Simulation summary

PBEsol run on rutile TiO2, (110) film at 0% biaxial strain, space group I212121, the ideal rutile cell's axes a ≤ b (remark: the same calculation in PBEsol on the r2SCAN+rVV10 structure missed its lab check; its symmetry isn't settled) finished: electronic dielectric constant along a = 7.29, optical dielectric constant along the b axis = 7.29, c-axis electronic dielectric constant = 8.80
r2SCAN run on amorphous InGaZnO4 of low density (5.24 g/cm³), In atom (bonded to 5 O; 3.73 Å from the defect) at interstitial H (charge -1; as H on metal; nearest metals Zn at 1.7 Å, Zn at 1.8 Å, Zn at 3.5 Å, Ga at 3.6 Å and In at 3.7 Å) (remark: such values missed their lab check, which had only other elements; a learned potential made the glass; usually not the lowest form at this charge; includes a lasting rearrangement of the glass) finished: nuclear quadrupole interaction constant C_Q(¹¹⁵In) = 219 MHz, EFG asymmetry parameter η = 0.21
PW6B95-D3(BJ)//ωB97X-D3(BJ) (ωB97X-V for some structures) run on the product complex of the gas-phase ligand exchange WCl5 + AlH3 → WHCl4 + AlH2Cl, doublet (remark: not checked against measurements; strong spin-orbit coupling is left out) finished: ΔH(298 K) relative to separated reactants = -229.1 kJ/mol
harmonic transition-state theory on RPBE//rev-vdW-DF2 run on reaction Al(N(CH3)2)(iPr-amd)* → Al(iPr-amd)* + N(CH3)2* on Al/Co-terminated CoAl(110), iPr-amd: N,N'-diisopropylacetamidinate finished: log10 k_fwd (s⁻¹) at 200 °C = 3.8, log10 k_fwd (s⁻¹) at 300 °C = 5.4, log10 k_fwd (s⁻¹) at 400 °C = 6.5, base-10 logarithm of the per-site reverse rate constant in s⁻¹ at 300 °C and unit coverages = 5.1
transition-state theory with Eckart tunneling on PBE0-D3(BJ)//ωB97X-D3(BJ) run on gas-phase reaction between Zn(C2H5)2 and CH3 yielding Zn(CH3CH)(C2H5) and CH4 by abstraction finished: log₁₀ of the second-order rate constant (cm³ molecule⁻¹ s⁻¹) in the infinite-pressure limit at 100 °C = -16.0, log₁₀ of the second-order rate constant (cm³ molecule⁻¹ s⁻¹) in the infinite-pressure limit at 200 °C = -15.4, log₁₀ of the second-order rate constant (cm³ molecule⁻¹ s⁻¹) in the infinite-pressure limit at 300 °C = -14.9, log₁₀ of the second-order rate constant (cm³ molecule⁻¹ s⁻¹) in the infinite-pressure limit at 400 °C = -14.6
r2SCAN+rVV10//rev-vdW-DF2 run on *Al(C2H5)3Cl → *Al(C2H5)2Cl + *C2H5 on the Al-terminated (110) facet of Al3Ta (remark: this method puts whole depositions too far uphill) finished: energy of reaction with all species adsorbed separately = -0.70 eV
optB88-vdW//rev-vdW-DF2 run on surface dissociation step AlH2(CH2CHCH2)* + * → AlH(CH2CHCH2)* + H* on Al/Rh-terminated RhAl(110) (remark: this method puts whole depositions too far uphill) finished: energy of reaction with all species adsorbed separately = -0.13 eV
PW6B95-D3(BJ)//ωB97X-D3(BJ) run on gaseous Rh(SiH2Cl)Cl2 finished: singlet–triplet gap (ES − ET) = 7.6 kJ/mol
r2SCAN+rVV10 run on a shorted capacitor of wurtzite Al0.67Sc0.33N (0001) between N-ended VN(111) electrodes, 8 cation planes thick, ordered alloy with zigzag chains of the rarer cation, rock-salt VN strained to fit the film, abrupt single-domain model (remark: not checked against measurements; an electrode reconstructed) finished: mid-film out-of-plane polarization as a fraction of the bulk value = 98 %
RPBE//rev-vdW-DF2 run on F ligand loss on Al/Ni-terminated NiAl(110) (Al(N(CH3)2)F2* → Al(N(CH3)2)F* + F*) finished: reaction barrier measured from the adsorbed reactant = 0.65 eV, transition-state energy referenced to the vapor-phase reactant = -0.49 eV
r2SCAN ΔSCF on r2SCAN+rVV10 geometries run on Si0.5Ge0.5(100) with all dimers as OH–Si–Ge–H, alternating in orientation along the row, O atom (in O2; bonded to O, and to Si of the surface; one of 2 alike) of reacted O2 (inserted into a surface Si-Si bond), θ = 0.82 nm⁻² (remark: one random arrangement of the alloy; other products may be lower; less sure, as electrons probably drifted into a level that the hole pulls down) finished: O 1s XPS binding energy referred to the vacuum level of the surface before adsorption and calibrated to a single measured peak = 536.04 eV
r2SCAN run on RuSi (ruthenium monosilicide) [Pm-3m], freestanding (111) thin film (t = 1.77 nm), 21-layer slab, Si-terminated on both sides (remark: not checked against measurements) finished: excess energy with respect to bulk at 0 K with diamond-cubic silicon as the reference for surplus atoms = 0.131 eV atom⁻¹, 0 K surface excess energy per nominal area with a diamond-cubic silicon reservoir for off-stoichiometric atoms = 1.50 J m-2
RPBE run on fcc iridium, substitutional Mn paired with the vacancy, in the lowest-energy configuration along its migration path (remark: a rival form or path lies close; the same calculation in PBEsol missed its lab check) finished: algebraically smallest eigenvalue of Pij, the elastic dipole tensor (positive if the crystal expands) = -14.2 eV, P2, elastic dipole tensor eigenvalue with P1 ≤ P2 ≤ P3 (positive for expansion) = -13.6 eV, maximum eigenvalue of the elastic dipole tensor Pij (positive = expansive) = -13.6 eV
r2SCAN run on H_i in a-In-Ga-Zn-O (In:Ga:Zn = 3:1:2), site-averaged, O coordination: 2 In + 1 Ga + 1 Zn (remark: a learned potential made the glass; not checked against measurements) finished: relative site energy versus the average O site (q = +1) = 0.16 eV
PBE0-D3(BJ)//ωB97X-D3(BJ) run on gas-phase reaction of PtCl2(CO) with CH4 giving the oxidative-addition product PtH(CH3)Cl2(CO) (remark: the same calculation in ωB97M-V missed its lab check on activation energies) finished: ΔH‡(298 K) relative to separated reactants on the singlet surface = 47.7 kJ/mol
RPBE//rev-vdW-DF2 run on reaction RhCp(CO)2* + O* → Rh(cyclo[CCHCHCHCH])(CO)2* + OH* on Rh(211) (remark: this method puts whole depositions too far uphill; a bond is so stretched that an adsorbate may be little more than its pieces) finished: energy of reaction with all species adsorbed separately = 0.17 eV
PBEsol ΔSCF on r2SCAN+rVV10 geometries run on β-Si3N4(0001) with 6.0 NH2 and 6.0 NH per nm², C atom (in C4H11NSi; bonded to H, N and C) of the adsorbed product of the step N-SiH2(NEt2)* + H → N-SiH2(NEtCHMe)* + H2 (earlier: SiH2(NEt2)2 binds at N-H and loses NEt2 as HNEt2), coverage 0.67 per nm² (remark: its lab check passed, but had no case like this; the product may have lower forms; about the mean of a spin-split line) finished: C 1s XPS binding energy referred to the vacuum level of the surface before adsorption and calibrated to a single measured peak = 289.05 eV
PBEsol (partly with r2SCAN force constants) + T-matrix and Boltzmann transport run on C (carbon) [Fd-3m], Cu interstitial, [defect] = 1×10²⁰ cm⁻³, q = +1, ignoring scattering from mobile carriers (remark: the same calculation in r2SCAN missed its lab check on dopants that give free carriers; may not be converged in the phonon mesh; from a small supercell, whose images affect the defect strongly; rough, as a distortion around the defect is nearly unstable) finished: decrease in the lattice contribution to the thermal conductivity at 300 K = 88 %, 1/κ_defective − 1/κ_pristine at 300 K = 3.1 m K/kW
r2SCAN+rVV10//rev-vdW-DF2 run on adsorbed NH2 on Mo(110) (cyclopentadienyl precoverage 1.7 nm⁻²), periodic surface cell of 1.75 square nanometres (remark: the same calculation in rev-vdW-DF2 missed its lab check on clean surfaces) finished: formation energy referenced to gas-phase NH3 and H2 = -1.22 eV
LAK on r2SCAN geometries run on a-InGaZnO (In:Ga:Zn = 2:2:1), O atom (bonded to 2 In, 1 Ga and 1 Zn at 1.93 to 2.15 Å), defect-free quenched configuration #3 (remark: such values missed their lab check; a learned potential made the glass) finished: ¹⁷O quadrupole coupling constant (C_Q) = 2.52 MHz
ωB97M-V/C-PCM//B3LYP-D4 run on splitting of SiF3–CH3 (a cluster mimicking low-k organosilica) at the Si–C bond by OH⁻ under aqueous conditions, 2 additional explicit H₂O, etchant at 1 mol L⁻¹, associative reaction path (remark: this method missed its lab check) finished: largest free energy barrier at 25 °C measured from the reactants or any preceding minimum = 142.3 kJ/mol, log10 of the pseudo-first-order Eyring rate constant per bond in s⁻¹ at 25 °C and 1 mol/L etchant = -12.1
ωB97M-V//r2SCAN+rVV10 run on SiMe3Cl adsorbed on hydroxylated wurtzite ZnO(0001), with 5.6 bridging OH per nm², coverage 0.92 per nm², intact (remark: not checked against measurements; the slab has an unscreened polarization field; at best metastable, as a reacted form is lower in r2SCAN+rVV10) finished: E_ads (negative for stable adsorption) = -0.65 eV
r2SCAN run on amorphous indium-zinc oxide (1:3 In:Zn), In atom (bonded to 5 O; 3.04 Å from the defect) at interstitial H (charge -1; as H on metal; nearest metals Zn at 1.7 Å, Zn at 1.7 Å, In at 2.6 Å, Zn at 2.8 Å and Zn at 3.0 Å) (remark: not checked against measurements; a learned potential made the glass; usually not the lowest form at this charge; includes a lasting rearrangement of the glass; without the cell's charged background, about 0.2 eV higher per unit of positive charge; with the core hole its sign may differ) finished: In 1s binding energy shift without final-state effects, relative to the In average in the defect-free film = -0.32 eV, In 1s binding energy shift in the initial-state approximation, relative to the same atom without the defect = 0.11 eV
r2SCAN+rVV10 run on Sr-doped tetragonal (P42/nmc) Hf0.5Zr0.5O2 with Sr on 3.12% of cation sites and compensating vacancies on 1.56% of O sites, epitaxially strained to the (001) plane of the polar phase at -2% biaxial strain, in its own lowest-energy orientation, single Zr16Hf15SrO63 SQS finished: Bader charge of Sr (average) = 1.59 e, Bader charge of Hf (average) = 2.73 e, Bader charge of Zr (average) = 2.69 e, Bader charge of O (average) = -1.36 e